Relaxed structures from a DFT study of Cr at the coincidence interface of Mo(001) with TiN(001)

They can include metastable forms and reference structures, such as a clean host or a free molecule. Learned potentials proposed many of the starting structures, and made any amorphous part.

A slab (CrMo73N36Ti36, net moment 4 μB), relaxed in r2SCAN with the first 26 atoms held:
146
Lattice="6.3013 6.3013 0 -6.3013 6.3013 0 0 0 35.49" pbc="T T F"
Ti 0.128 2.231 12.841
N -2.032 6.373 12.768
Ti 2.118 4.221 12.874
Ti 0.077 6.375 12.884
Ti -2.03 8.482 12.884
Ti 2.101 8.51 12.869
Ti 0.106 10.506 12.869
Ti -2.035 4.213 12.968
N -4.114 4.291 12.956
N 0.045 4.298 12.969
N 4.235 4.281 12.975
N 2.178 6.338 12.975
Ti -4.191 6.37 12.968
Ti 4.269 6.372 12.971
N 0.043 8.448 12.971
N -4.107 8.45 12.969
N 0.029 0.049 13.082
N -2.054 2.132 13.082
Mo -3.588 4.816 15.112
Mo -0.289 4.812 15.117
Mo 2.977 5.08 15.126
Mo -3.592 8.115 15.117
Mo -0.277 8.128 15.126
Mo -0.518 1.585 15.201
Mo 3.044 7.966 15.172
Mo -0.438 11.449 15.172
N 0.052 2.156 6.526
N -2.043 4.259 6.495
N 2.161 4.264 6.509
N -4.146 6.362 6.495
N 0.057 6.361 6.499
N 4.258 6.361 6.512
N -2.044 8.463 6.498
N 2.162 8.458 6.517
N 0.053 10.567 6.517
Ti 0.056 0.059 6.684
Ti -2.045 2.161 6.684
Ti 2.158 2.158 6.675
Ti -4.143 4.262 6.677
Ti 0.055 4.262 6.675
Ti 4.256 4.261 6.678
Ti -2.044 6.361 6.652
Ti 2.158 6.36 6.679
Ti 0.056 8.46 6.673
N -2.045 6.361 8.646
N 0.056 0.06 8.691
N -2.043 2.16 8.691
Ti 0.06 2.164 8.718
N 2.158 2.157 8.674
N -4.142 4.264 8.68
Ti -2.045 4.257 8.668
N 0.053 4.262 8.674
Ti 2.15 4.254 8.69
N 4.259 4.261 8.679
Ti -4.149 6.361 8.668
Ti 0.061 6.362 8.676
N 2.158 6.363 8.679
Ti 4.259 6.363 8.692
Ti -2.043 8.465 8.676
N 0.055 8.46 8.669
Ti 2.152 8.468 8.702
Ti 0.062 10.557 8.701
Ti 0.04 0.058 10.831
Ti -2.046 2.143 10.833
N 0.057 2.162 10.809
N -2.043 4.249 10.832
Ti -4.121 4.285 10.79
Ti 0.038 4.279 10.782
N 2.156 4.259 10.807
Ti 4.254 4.294 10.809
Ti -2.057 6.348 10.799
N -4.156 6.362 10.831
N 0.064 6.363 10.81
Ti 2.19 6.358 10.807
Ti -4.126 8.443 10.781
N -2.042 8.47 10.811
Ti 0.047 8.452 10.769
N 2.159 8.463 10.813
N 0.058 10.563 10.813
N 4.263 6.367 10.853
Mo 1.242 3.347 16.613
Mo -1.912 6.491 16.561
Mo 1.224 6.499 16.61
Mo -1.906 9.628 16.607
Mo 1.232 9.637 16.62
Mo -1.909 3.366 16.651
Mo -5.04 6.496 16.651
Mo 4.384 6.487 16.805
Mo -3.48 4.926 18.236
Mo -0.337 4.93 18.228
Mo 2.802 4.906 18.234
Mo -3.475 8.068 18.23
Mo -0.342 8.061 18.234
Mo 2.797 8.078 18.246
Mo -0.327 11.202 18.249
Mo -0.325 1.778 18.257
Mo 1.24 3.343 19.791
Mo -1.911 3.352 19.802
Mo -5.055 6.493 19.798
Mo -1.91 6.496 19.764
Mo 1.232 6.491 19.793
Mo -1.914 9.636 19.784
Mo 1.238 9.644 19.801
Mo 4.39 6.493 19.853
Mo -0.339 1.77 21.39
Mo -3.485 4.919 21.388
Mo -0.337 4.922 21.378
Mo 2.812 4.916 21.39
Mo -3.484 8.068 21.381
Mo -0.338 8.068 21.394
Mo 2.814 8.069 21.381
Mo -0.336 11.217 21.388
Mo 1.238 3.346 22.944
Mo -5.065 6.491 22.946
Mo -1.91 6.496 22.937
Mo -1.911 9.641 22.943
Mo -1.917 3.343 22.956
Mo 1.236 6.498 22.969
Mo 4.385 6.492 22.973
Mo 1.234 9.639 22.971
Mo -0.362 1.769 24.524
Mo -3.481 4.908 24.527
Mo -0.345 4.934 24.524
Mo 2.817 4.927 24.526
Mo -3.462 8.068 24.525
Mo 2.804 8.07 24.502
Mo -0.344 11.205 24.524
Mo -0.328 8.068 24.571
Mo -1.926 3.331 26.149
Mo 1.232 3.343 26.066
Mo -5.07 6.492 26.066
Mo -1.922 6.474 26.104
Mo 1.261 6.48 26.145
Mo -1.921 9.662 26.104
Mo 1.262 9.657 26.145
Mo 4.375 6.507 26.151
Mo 2.839 8.071 27.502
Mo -0.25 1.772 27.638
Mo 2.756 4.81 27.595
Mo -0.297 4.861 27.584
Mo -3.538 5.018 27.597
Mo -3.553 8.067 27.648
Mo -0.292 11.283 27.584
Cr -0.381 8.069 27.675
Mo 1.249 3.363 28.97
Mo -5.046 6.476 28.967

A slab (CrMo74N36Ti36, net moment 5.6 μB), relaxed in r2SCAN with the first 26 atoms held:
147
Lattice="6.3013 6.3013 0 -6.3013 6.3013 0 0 0 35.49" pbc="T T F"
Ti 0.128 2.231 12.841
N -2.032 6.373 12.768
Ti 2.118 4.221 12.874
Ti 0.077 6.375 12.884
Ti -2.03 8.482 12.884
Ti 2.101 8.51 12.869
Ti 0.106 10.506 12.869
Ti -2.035 4.213 12.968
N -4.114 4.291 12.956
N 0.045 4.298 12.969
N 4.235 4.281 12.975
N 2.178 6.338 12.975
Ti -4.191 6.37 12.968
Ti 4.269 6.372 12.971
N 0.043 8.448 12.971
N -4.107 8.45 12.969
N 0.029 0.049 13.082
N -2.054 2.132 13.082
Mo -3.588 4.816 15.112
Mo -0.289 4.812 15.117
Mo 2.977 5.08 15.126
Mo -3.592 8.115 15.117
Mo -0.277 8.128 15.126
Mo -0.518 1.585 15.201
Mo 3.044 7.966 15.172
Mo -0.438 11.449 15.172
Cr -2.045 4.219 4.396
N 0.058 2.15 6.534
N -2.043 4.26 6.467
N 2.164 4.264 6.514
N -4.151 6.367 6.501
N 0.063 6.367 6.505
N 4.258 6.358 6.517
N -2.044 8.466 6.503
N 2.156 8.453 6.525
N 0.05 10.567 6.523
Ti -2.044 6.399 6.639
Ti 0.061 0.063 6.686
Ti -2.043 2.12 6.666
Ti 2.154 2.155 6.676
Ti -4.181 4.264 6.663
Ti 0.094 4.263 6.66
Ti 4.256 4.261 6.681
Ti 2.154 6.364 6.68
Ti 0.06 8.457 6.675
Ti -2.045 4.258 8.637
N -2.044 6.361 8.642
N 0.055 0.06 8.694
N -2.043 2.161 8.683
Ti 0.056 2.167 8.719
N 2.158 2.158 8.677
N -4.14 4.264 8.675
N 0.052 4.262 8.668
Ti 2.148 4.253 8.694
N 4.259 4.261 8.68
Ti -4.146 6.359 8.671
Ti 0.058 6.359 8.679
N 2.158 6.362 8.682
Ti 4.26 6.365 8.695
Ti -2.043 8.464 8.68
N 0.055 8.461 8.672
Ti 2.156 8.471 8.704
Ti 0.065 10.557 8.705
Ti 0.04 0.059 10.832
Ti -2.046 2.146 10.837
N 0.057 2.162 10.81
N -2.043 4.248 10.82
Ti -4.119 4.284 10.793
Ti 0.036 4.279 10.784
N 2.155 4.26 10.808
Ti 4.254 4.294 10.808
Ti -2.057 6.347 10.799
N -4.156 6.362 10.832
N 0.064 6.363 10.811
Ti 2.19 6.359 10.808
Ti -4.126 8.443 10.783
N -2.042 8.47 10.811
Ti 0.047 8.452 10.771
N 2.159 8.464 10.813
N 0.058 10.564 10.813
N 4.263 6.368 10.853
Mo 1.242 3.347 16.615
Mo -1.913 6.491 16.565
Mo 1.224 6.499 16.614
Mo -1.907 9.628 16.611
Mo 1.232 9.637 16.626
Mo -1.909 3.366 16.652
Mo -5.039 6.496 16.652
Mo 4.383 6.487 16.807
Mo -3.481 4.924 18.234
Mo -0.338 4.931 18.23
Mo 2.801 4.907 18.233
Mo -3.475 8.068 18.232
Mo -0.343 8.061 18.228
Mo 2.795 8.078 18.247
Mo -0.325 1.779 18.258
Mo -0.327 11.201 18.25
Mo 1.239 3.344 19.793
Mo -1.911 3.352 19.804
Mo -5.055 6.493 19.8
Mo -1.913 6.495 19.769
Mo 1.231 6.491 19.797
Mo -1.915 9.637 19.788
Mo 1.237 9.644 19.807
Mo 4.39 6.492 19.855
Mo -0.336 1.769 21.393
Mo -3.486 4.918 21.382
Mo -0.337 4.92 21.381
Mo 2.811 4.916 21.385
Mo -3.486 8.068 21.384
Mo -0.341 8.068 21.375
Mo 2.814 8.069 21.384
Mo -0.336 11.217 21.39
Mo 1.238 3.345 22.943
Mo -5.064 6.492 22.945
Mo -1.914 3.342 22.96
Mo -1.912 6.493 22.95
Mo 1.239 6.497 22.977
Mo 4.388 6.493 22.976
Mo -1.912 9.645 22.954
Mo 1.238 9.641 22.98
Mo -0.358 1.769 24.528
Mo -3.484 4.903 24.528
Mo -0.342 4.936 24.527
Mo 2.813 4.931 24.525
Mo -3.464 8.067 24.528
Mo -0.329 8.067 24.511
Mo 2.802 8.069 24.512
Mo -0.34 11.203 24.527
Mo -1.934 3.334 26.143
Mo 1.239 3.354 26.066
Mo -5.063 6.482 26.066
Mo -1.893 6.503 26.14
Mo 4.366 6.503 26.144
Mo -1.89 9.634 26.137
Mo 1.237 6.511 26.177
Mo 1.238 9.626 26.177
Mo -0.468 8.071 27.526
Mo 2.931 8.068 27.525
Mo -0.247 1.772 27.649
Mo -0.271 4.829 27.593
Mo 2.742 4.816 27.595
Mo -3.554 5.012 27.595
Mo -3.574 8.067 27.647
Mo -0.268 11.316 27.596
Mo 1.236 3.359 28.993
Mo -5.063 6.479 28.99
